DFT results

compound, symmetry, system, method, remark, result, observed
Mg2HgSe2S, "Cmc21, orthorhombic", -, DFT (PBEsol), -, hole mass (harmonic mean over directions) 0.421 m_e, -
WMoO6, "Cmm2, orthorhombic", -, DFT (PBEsol), doubtful, hole mass (harmonic mean over directions) 1.789 m_e, -
In2Si2O7 (indium disilicate), "C2/m, monoclinic", biaxially strained by +1% in the (001) plane, DFT (PBEsol), doubtful, hole mass (harmonic mean over directions) 1.978 m_e, -
Si3GeO8, C2, -, SCAN, -, hole mass (harmonic mean over directions) 2.362 m_e, -
InGaAl2O6, "R3, rhombohedral", -, DFT (PBEsol), doubtful, hole mass (harmonic mean over directions) 1.647 m_e, -
In3GaAl2P6, P3m1, +1.12% shear strain between [11-20] and [0001], DFT (PBEsol), -, hole mass (harmonic mean over directions) 0.243 m_e; energy relative to the unstrained cell 0.300 meV/atom; shear stress 0.377 GPa, -
BiSnSbS4, -, two-dimensional (2D) nanosheet, GLLB-SC, doubtful, hole mass (harmonic mean over directions) 0.352 m_e, -
NaCl-type cesium fluoride, -, -, DFT-LDA, -, hole mass (harmonic mean over directions) 1.794 m_e, -
Ge2SiN4, "P21/m, monoclinic", -, DFT-LDA, -, hole mass (harmonic mean over directions) 1.447 m_e, -
SnGeSiN4, "Pm, monoclinic", -0.5% [100] uniaxial strain, PBE+D3(BJ), doubtful, hole mass (harmonic mean over directions) 3.590 m_e, -
calcite (calcium carbonate), -, "+1.6% (0001) biaxial strain, out-of-plane dimension fixed", DFT (PBEsol), -, "hole mass (harmonic mean over directions) 2.576 m_e; energy relative to the unstrained cell 3.516 meV/atom; mean in-plane stress, positive in tension 3.274 GPa", -
Li4ZrTiSi2O10, "P4mm, tetragonal", biaxially strained by +2.4% in the (001) plane, RPBE, -, hole mass (harmonic mean over directions) 1.562 m_e, -
La4Zr3O12, "R-3, rhombohedral", "+1.6% (10-10) biaxial strain, out-of-plane dimension fixed", DFT (PBE), -, "hole mass (harmonic mean over directions) 1.208 m_e; energy relative to the unstrained cell 5.933 meV/atom; mean in-plane stress, positive in tension 4.444 GPa", -
Sn3N4 (tin nitride), "I-43d, cubic", -, DFT (r2SCAN), doubtful, hole mass (harmonic mean over directions) 1.326 m_e, -
Cd3In2GeO8, "Cm, monoclinic", -2% [100] uniaxial strain, DFT-LDA, -, "hole mass (harmonic mean over directions) 3.895 m_e; energy relative to the unstrained cell 2.493 meV/atom; uniaxial stress, positive in tension -2.926 GPa", -
ScLuO3, P3m1, -, DFT-LDA, -, hole mass (harmonic mean over directions) 0.845 m_e, -
Y2Al2BN5, "R3m, rhombohedral", same cell size and shape as Sc2Al2BN5, DFT (PBE), -, hole mass (harmonic mean over directions) 3.772 m_e, -
BaAlBO3F2, "P-62c, hexagonal", biaxially strained by -0.5% in the (0001) plane, DFT (PBEsol), doubtful, hole mass (harmonic mean over directions) 4.131 m_e, -
Bi5GaSe4Te5, "P3m1, trigonal", -, r2SCAN+D3(BJ), doubtful: the gap is so narrow that the bands may be inverted, hole mass (harmonic mean over directions) 0.593 m_e, -
Ga2AlP2Sb, "Cm, monoclinic", -, DFT (PBE), -, hole mass (harmonic mean over directions) 0.287 m_e, -
CuSbI4, P2/m, -, DFT-LDA, doubtful, hole mass (harmonic mean over directions) 0.989 m_e, -
ScAlO3, C2/c, at 12 GPa, TPSS, -, hole mass (harmonic mean over directions) 0.910 m_e, -
TiO2 (titanium dioxide), "P3121, trigonal", -, DFT (PBE), doubtful, hole mass (harmonic mean over directions) 1.695 m_e, "TiO2 (anatase, I41/amd): hole mass = 0.8 m_e (298 K)"
ScGa2AlO6, "Cm, monoclinic", -, SCAN, doubtful, hole mass (harmonic mean over directions) 2.574 m_e, -
Sc2YAlO6, "P-6m2, hexagonal", -, TPSS, doubtful, hole mass (harmonic mean over directions) 2.589 m_e, -
GeSe2 (germanium diselenide), "Ibam, orthorhombic", same cell size and shape as SiSe2, PBE+D3(BJ), doubtful, hole mass (harmonic mean over directions) 0.437 m_e, -
Janus SnSSe, -, biaxially strained by +0.5% in the (0001) plane, PBEsol+D3(BJ), -, "hole mass (harmonic mean over directions) 0.537 m_e; energy relative to the unstrained cell 0.414 meV/atom; mean in-plane stress, positive in tension 0.665 GPa", -
ScTlS2, "P63/mmc, hexagonal", -, TPSS, -, hole mass (harmonic mean over directions) 0.335 m_e, -
vacancy-ordered double perovskite K2TiCl6, Fm-3m, -0.8% uniaxial strain along [110], DFT (PBEsol), doubtful, hole mass (harmonic mean over directions) 1.353 m_e, -
galena (lead(II) sulfide), -, +0.8% [001] uniaxial strain, DFT (PBE), -, hole mass (harmonic mean over directions) 0.112 m_e, unstrained PbS (Fm-3m): hole mass = 0.1 m_e
GaAlN2, P3m1, +1% uniaxial strain along [1-100], GLLB-SC, -, hole mass (harmonic mean over directions) 0.576 m_e, -
CdSc2O4, Fd-3m, -, DFT (PBEsol), doubtful, hole mass (harmonic mean over directions) 0.861 m_e, -